compound  space group  case  functional  remark  result
LuSi  Cmcm  interstitial Lu  DFT-r2SCAN  not checked against measurements; its lowest form is Lu on Si's site plus Si interstitial  pair binding energy (Lu on Si's site and Si interstitial, energy released on pairing) 1.40 eV
vacancy of Sn beside an adatom of H in free-standing monolayer 1T-SnS2  -  -  r2SCAN+rVV10  not checked against measurements  pair binding energy (neutral pair from neutral constituents, energy released on pairing) 1.46 eV
adjacent Hf-on-W and O-on-Se substitution pair in suspended monolayer 2H-WSe<sub>2</sub>  -  -  r2SCAN+rVV10  not checked against measurements  pair binding energy (neutral pair from neutral constituents, energy released on pairing) 0.48 eV